Relaxed structures from a DFT study of the step N-H* + SiMe3(NMe2) → N-SiMe3* + HNMe2 on GaN(10-10), with one NH2 on each top Ga and one H on each top N

They can include metastable forms, forms that only their symmetry keeps from distorting, and reference structures, such as a clean host or a free molecule. Many lattices were held, and may come from another functional. Learned potentials proposed many of the starting structures, and made any amorphous part.

A slab (3 C, 48 Ga, 44 H, 60 N and 1 Si atoms), relaxed in r2SCAN+rVV10 with the first 72 atoms held:
156
Lattice="10.8451 0 0 -4.9375 9.0948 0 0 0 27" pbc="T T F"
H 2.153 0.94 4.75
H 4.947 2.454 4.751
H 7.739 3.969 4.75
H -0.313 5.485 4.751
H 2.476 7.003 4.75
H 5.271 8.517 4.751
H 4.32 0.944 4.898
H 7.113 2.458 4.898
H -0.94 3.975 4.899
H 1.854 5.49 4.899
H 4.644 7.007 4.898
H -3.407 8.523 4.898
N 1.445 0.383 5.221
N 4.237 1.899 5.221
N 7.03 3.414 5.221
N -1.023 4.93 5.222
N 1.769 6.446 5.222
N 4.561 7.962 5.221
H 8.385 1.216 6.229
H 0.332 2.733 6.229
H 3.125 4.248 6.229
H 5.918 5.764 6.229
H -2.135 7.279 6.229
H 0.656 8.796 6.229
Ga 1.394 0.711 7.059
Ga 4.186 2.227 7.059
Ga 6.979 3.743 7.059
Ga -1.074 5.258 7.059
Ga 1.718 6.775 7.06
Ga 4.51 8.29 7.059
N 8.537 0.934 7.198
N 0.484 2.45 7.198
N 3.276 3.966 7.198
N 6.068 5.481 7.198
N -1.985 6.997 7.198
N 0.807 8.513 7.198
N 3.084 0.95 8.024
N 5.876 2.466 8.024
N 8.668 3.982 8.024
N 0.615 5.498 8.025
N 3.407 7.013 8.024
N 6.199 8.529 8.024
Ga 6.809 0.778 8.062
Ga -1.244 2.294 8.062
Ga 1.548 3.81 8.062
Ga 4.341 5.326 8.062
Ga -3.712 6.841 8.062
Ga -0.92 8.357 8.062
N 7.122 0.198 9.877
Ga 2.79 1.514 9.855
N -0.93 1.714 9.877
Ga 5.582 3.03 9.856
N 1.862 3.23 9.877
Ga 8.374 4.546 9.856
N 4.654 4.745 9.877
Ga 0.321 6.062 9.856
N -3.399 6.261 9.877
Ga 3.113 7.577 9.856
N -0.607 7.777 9.878
Ga 5.905 9.093 9.855
Ga 5.421 0.001 10.798
N 1.697 0.198 10.781
Ga 8.213 1.517 10.797
N 4.489 1.714 10.781
Ga 0.16 3.033 10.798
N 7.282 3.229 10.782
Ga 2.952 4.549 10.798
N -0.771 4.745 10.781
Ga 5.745 6.064 10.798
N 2.021 6.261 10.781
Ga -2.309 7.58 10.798
N 4.813 7.777 10.781
Ga 1.394 0.759 12.617
N 8.516 0.957 12.632
Ga 4.189 2.274 12.616
N 0.459 2.469 12.633
Ga 6.979 3.789 12.619
N 3.256 3.986 12.628
Ga -1.074 5.305 12.615
N 6.048 5.503 12.629
Ga 1.72 6.822 12.617
N -2.006 7.017 12.627
Ga 4.508 8.339 12.616
N 0.789 8.535 12.631
N 3.098 0.955 13.538
N 5.888 2.47 13.543
N -2.164 3.987 13.543
N 0.628 5.501 13.537
N 3.421 7.021 13.543
N 6.208 8.537 13.542
Ga 6.818 0.756 13.562
Ga 9.606 2.27 13.566
Ga 1.556 3.786 13.552
Ga 4.347 5.304 13.554
Ga 7.139 6.822 13.553
Ga -0.913 8.333 13.553
Ga -0.011 0.023 15.362
N 7.117 0.203 15.398
Ga 2.786 1.527 15.36
N 9.889 1.712 15.407
Ga 5.571 3.047 15.363
N 1.857 3.224 15.38
Ga -2.474 4.569 15.362
N 4.642 4.741 15.384
Ga 0.317 6.078 15.358
N 7.436 6.26 15.384
Ga 3.104 7.6 15.364
N -0.621 7.77 15.381
N 1.714 0.174 16.238
N 7.29 3.227 16.247
N 2.043 6.233 16.238
N 4.833 7.755 16.248
N 4.512 1.679 16.253
Ga 2.956 4.51 16.35
N -0.746 4.717 16.251
Ga 5.754 6.021 16.346
Ga -2.308 7.547 16.35
Ga 8.197 1.503 16.384
Ga 0.179 2.988 16.355
Ga 0.493 9.041 16.36
H 1.526 0.567 17.171
H 4.335 2.048 17.194
H 7.095 3.611 17.18
H -0.916 5.099 17.188
H 1.843 6.624 17.169
H 4.674 8.088 17.203
N 0.532 2.254 18.064
N 3.284 3.869 18.099
N 6.047 5.378 18.096
N -2 6.903 18.1
N 0.818 8.271 18.054
N 8.35 0.968 18.193
H 7.976 0.019 18.258
H 2.637 3.121 18.341
H 0.053 7.645 18.308
H -0.282 1.706 18.35
H 5.305 4.731 18.363
H -2.7 6.208 18.357
H -2.071 3.988 18.712
H 0.645 2.963 18.782
H 3.192 4.571 18.828
H 6.083 6.094 18.816
H -2.031 7.619 18.82
H 0.909 8.945 18.805
H 5.604 2.512 19.095
Si 7.966 1.811 19.66
C 8.764 3.505 19.693
C 6.126 2.087 19.958
H -1.05 3.466 20.054
H 5.593 1.177 20.257
H 8.203 4.166 20.361
H 6 2.801 20.78
H 9.689 0.659 21.03
C 8.603 0.786 21.091
H 3.215 8.882 21.086
H 8.37 1.246 22.056

A slab (3 C, 48 Ga, 44 H, 60 N and 1 Si atoms), relaxed in rev-vdW-DF2 with the first 72 atoms held:
156
Lattice="10.8451 0 0 -4.9375 9.0948 0 0 0 27" pbc="T T F"
H 2.153 0.94 4.75
H 4.947 2.454 4.751
H 7.739 3.969 4.75
H -0.313 5.485 4.751
H 2.476 7.003 4.75
H 5.271 8.517 4.751
H 4.32 0.944 4.898
H 7.113 2.458 4.898
H -0.94 3.975 4.899
H 1.854 5.49 4.899
H 4.644 7.007 4.898
H -3.407 8.523 4.898
N 1.445 0.383 5.221
N 4.237 1.899 5.221
N 7.03 3.414 5.221
N -1.023 4.93 5.222
N 1.769 6.446 5.222
N 4.561 7.962 5.221
H 8.385 1.216 6.229
H 0.332 2.733 6.229
H 3.125 4.248 6.229
H 5.918 5.764 6.229
H -2.135 7.279 6.229
H 0.656 8.796 6.229
Ga 1.394 0.711 7.059
Ga 4.186 2.227 7.059
Ga 6.979 3.743 7.059
Ga -1.074 5.258 7.059
Ga 1.718 6.775 7.06
Ga 4.51 8.29 7.059
N 8.537 0.934 7.198
N 0.484 2.45 7.198
N 3.276 3.966 7.198
N 6.068 5.481 7.198
N -1.985 6.997 7.198
N 0.807 8.513 7.198
N 3.084 0.95 8.024
N 5.876 2.466 8.024
N 8.668 3.982 8.024
N 0.615 5.498 8.025
N 3.407 7.013 8.024
N 6.199 8.529 8.024
Ga 6.809 0.778 8.062
Ga -1.244 2.294 8.062
Ga 1.548 3.81 8.062
Ga 4.341 5.326 8.062
Ga -3.712 6.841 8.062
Ga -0.92 8.357 8.062
N 7.122 0.198 9.877
Ga 2.79 1.514 9.855
N -0.93 1.714 9.877
Ga 5.582 3.03 9.856
N 1.862 3.23 9.877
Ga 8.374 4.546 9.856
N 4.654 4.745 9.877
Ga 0.321 6.062 9.856
N -3.399 6.261 9.877
Ga 3.113 7.577 9.856
N -0.607 7.777 9.878
Ga 5.905 9.093 9.855
Ga 5.421 0.001 10.798
N 1.697 0.198 10.781
Ga 8.213 1.517 10.797
N 4.489 1.714 10.781
Ga 0.16 3.033 10.798
N 7.282 3.229 10.782
Ga 2.952 4.549 10.798
N -0.771 4.745 10.781
Ga 5.745 6.064 10.798
N 2.021 6.261 10.781
Ga -2.309 7.58 10.798
N 4.813 7.777 10.781
Ga 1.396 0.757 12.632
N 8.515 0.958 12.644
Ga 4.189 2.273 12.631
N 0.458 2.47 12.646
Ga 6.98 3.788 12.634
N 3.255 3.988 12.641
Ga -1.073 5.304 12.631
N 6.047 5.504 12.643
Ga 1.72 6.821 12.632
N -2.008 7.019 12.641
Ga 4.511 8.338 12.631
N 0.789 8.536 12.644
Ga 6.82 0.753 13.592
N 3.099 0.956 13.569
Ga 9.606 2.267 13.595
N 5.888 2.472 13.573
Ga 1.558 3.783 13.582
N -2.164 3.989 13.575
Ga 4.349 5.3 13.585
N 0.627 5.502 13.567
Ga 7.14 6.818 13.585
N 3.421 7.022 13.572
Ga -0.911 8.331 13.583
N 6.208 8.538 13.574
Ga -0.008 0.023 15.404
N 7.117 0.206 15.441
Ga 2.791 1.526 15.401
N 9.886 1.713 15.449
Ga 5.574 3.044 15.404
N 1.855 3.225 15.423
Ga -2.471 4.567 15.404
N 4.639 4.742 15.426
Ga 0.32 6.075 15.397
N 7.434 6.261 15.427
Ga 3.106 7.598 15.402
N -0.622 7.77 15.422
N 1.716 0.177 16.296
N 4.514 1.68 16.313
N 7.291 3.229 16.308
N -0.745 4.72 16.311
N 2.044 6.237 16.295
N 4.832 7.759 16.305
Ga 8.198 1.501 16.449
Ga 0.177 2.984 16.414
Ga 2.954 4.511 16.407
Ga 5.75 6.02 16.405
Ga -2.308 7.545 16.408
Ga 0.495 9.036 16.418
H 1.523 0.587 17.233
H 7.09 3.632 17.243
H 1.839 6.645 17.23
H 4.333 2.065 17.257
H -0.921 5.117 17.252
H 4.666 8.107 17.262
N 0.539 2.225 18.125
N 0.829 8.246 18.116
N 3.291 3.861 18.166
N 6.054 5.368 18.163
N -1.989 6.895 18.168
N 8.367 0.953 18.267
H 3.045 9.093 18.33
H -0.282 1.663 18.4
H 2.635 3.108 18.407
H 5.302 4.716 18.427
H -2.701 6.2 18.426
H 0.053 7.613 18.361
H -2.072 4.003 18.826
H 0.636 2.937 18.855
H 3.182 4.576 18.894
H 6.073 6.098 18.882
H -2.032 7.627 18.885
H 0.903 8.926 18.876
H 5.599 2.508 19.205
Si 7.98 1.795 19.753
C 8.779 3.499 19.805
C 6.13 2.063 20.063
H -1.023 3.457 20.157
H 5.599 1.137 20.347
H 8.219 4.148 20.498
H 6.006 2.763 20.909
H 9.723 0.626 21.115
C 8.629 0.75 21.179
H 3.238 8.838 21.169
H 8.395 1.208 22.155

A slab (3 C, 48 Ga, 44 H, 60 N and 1 Si atoms), relaxed in PBEsol with the first 72 atoms held:
156
Lattice="10.8451 0 0 -4.9375 9.0948 0 0 0 27" pbc="T T F"
H 2.153 0.94 4.75
H 4.947 2.454 4.751
H 7.739 3.969 4.75
H -0.313 5.485 4.751
H 2.476 7.003 4.75
H 5.271 8.517 4.751
H 4.32 0.944 4.898
H 7.113 2.458 4.898
H -0.94 3.975 4.899
H 1.854 5.49 4.899
H 4.644 7.007 4.898
H -3.407 8.523 4.898
N 1.445 0.383 5.221
N 4.237 1.899 5.221
N 7.03 3.414 5.221
N -1.023 4.93 5.222
N 1.769 6.446 5.222
N 4.561 7.962 5.221
H 8.385 1.216 6.229
H 0.332 2.733 6.229
H 3.125 4.248 6.229
H 5.918 5.764 6.229
H -2.135 7.279 6.229
H 0.656 8.796 6.229
Ga 1.394 0.711 7.059
Ga 4.186 2.227 7.059
Ga 6.979 3.743 7.059
Ga -1.074 5.258 7.059
Ga 1.718 6.775 7.06
Ga 4.51 8.29 7.059
N 8.537 0.934 7.198
N 0.484 2.45 7.198
N 3.276 3.966 7.198
N 6.068 5.481 7.198
N -1.985 6.997 7.198
N 0.807 8.513 7.198
N 3.084 0.95 8.024
N 5.876 2.466 8.024
N 8.668 3.982 8.024
N 0.615 5.498 8.025
N 3.407 7.013 8.024
N 6.199 8.529 8.024
Ga 6.809 0.778 8.062
Ga -1.244 2.294 8.062
Ga 1.548 3.81 8.062
Ga 4.341 5.326 8.062
Ga -3.712 6.841 8.062
Ga -0.92 8.357 8.062
N 7.122 0.198 9.877
Ga 2.79 1.514 9.855
N -0.93 1.714 9.877
Ga 5.582 3.03 9.856
N 1.862 3.23 9.877
Ga 8.374 4.546 9.856
N 4.654 4.745 9.877
Ga 0.321 6.062 9.856
N -3.399 6.261 9.877
Ga 3.113 7.577 9.856
N -0.607 7.777 9.878
Ga 5.905 9.093 9.855
Ga 5.421 0.001 10.798
N 1.697 0.198 10.781
Ga 8.213 1.517 10.797
N 4.489 1.714 10.781
Ga 0.16 3.033 10.798
N 7.282 3.229 10.782
Ga 2.952 4.549 10.798
N -0.771 4.745 10.781
Ga 5.745 6.064 10.798
N 2.021 6.261 10.781
Ga -2.309 7.58 10.798
N 4.813 7.777 10.781
Ga 1.395 0.759 12.617
N 8.516 0.955 12.631
Ga 4.188 2.274 12.616
N 0.458 2.468 12.634
Ga 6.98 3.79 12.618
N 3.256 3.985 12.627
Ga -1.074 5.305 12.616
N 6.047 5.502 12.629
Ga 1.718 6.822 12.616
N -2.007 7.016 12.628
Ga 4.51 8.339 12.616
N 0.789 8.535 12.631
N 3.099 0.955 13.538
N 5.889 2.47 13.541
N -2.163 3.986 13.543
N 0.628 5.501 13.538
N 3.421 7.02 13.54
N 6.21 8.535 13.542
Ga 6.818 0.756 13.562
Ga 9.604 2.268 13.566
Ga 1.556 3.786 13.551
Ga 4.347 5.302 13.553
Ga 7.139 6.819 13.555
Ga -0.913 8.332 13.552
Ga -0.006 0.02 15.362
N 7.117 0.202 15.397
Ga 2.789 1.527 15.359
N 9.892 1.71 15.409
Ga 5.576 3.045 15.361
N 1.858 3.226 15.38
Ga -2.472 4.565 15.362
N 4.642 4.74 15.381
Ga 0.318 6.077 15.358
N 7.435 6.258 15.385
Ga 3.106 7.598 15.359
N -0.621 7.77 15.379
N 1.719 0.175 16.244
N 7.296 3.22 16.25
N 2.043 6.238 16.244
N 4.832 7.756 16.247
N 4.513 1.685 16.253
Ga 0.177 2.994 16.346
Ga 2.957 4.515 16.346
N -0.746 4.719 16.255
Ga 5.748 6.024 16.343
Ga -2.306 7.546 16.349
Ga 8.202 1.496 16.39
Ga 0.49 9.047 16.352
H 1.522 0.598 17.177
H 4.33 2.082 17.195
H 7.097 3.621 17.188
H -0.938 5.126 17.193
H 1.833 6.655 17.177
H 4.648 8.123 17.197
N 0.547 2.224 18.041
N 0.806 8.266 18.043
N 3.29 3.829 18.082
N 6.031 5.34 18.081
N -1.984 6.848 18.077
N 8.353 0.857 18.164
H 2.887 9.063 18.189
H -0.246 1.613 18.292
H 2.604 3.089 18.296
H 5.271 4.677 18.312
H -2.705 6.149 18.314
H 0.036 7.614 18.268
H 0.62 2.903 18.806
H 3.194 4.526 18.828
H 6.039 6.05 18.821
H -2.012 7.549 18.825
H 0.865 8.936 18.817
H -1.386 3.713 19.094
H 7.695 3.972 19.224
Si 8.287 1.59 19.746
C 8.558 3.44 19.67
H 5.79 1.743 20.006
H -0.237 0.952 20.481
C 6.624 1.315 20.59
H 8.689 3.832 20.694
H 6.413 0.247 20.779
C 9.583 0.804 20.863
H 4.477 8.81 20.945
H 6.622 1.82 21.573
H 9.538 1.225 21.883
